We ran r²SCAN+D3(BJ) on SnCu<sub>2</sub>Cl<sub>6</sub> [R3, no. 146] (under biaxial strain of -1.5% in the (0001) plane) (remark: without LO-TO splitting) and found that its highest-frequency Γ mode without LO–TO splitting is 304 cm⁻¹. When Al<sub>6</sub>GaBN<sub>8</sub> [P-4m2, no. 115] (under biaxial strain of +1% in the (001) plane) is calculated with r2SCAN, the E(ε) − E(0) is 1.881 meV atom⁻¹ and the mean in-plane stress σ<sub>∥</sub> (positive = tensile) is 3.202 GPa. We ran optB88-vdW on AlCuPt<sub>2</sub> [P4/mmm, no. 123] and found that its volume per atom is 14.3 Å³ per atom. We ran HSEsol on Cs2PoI6 [I4/m] and found that its calculated smallest direct gap is 2.517 eV.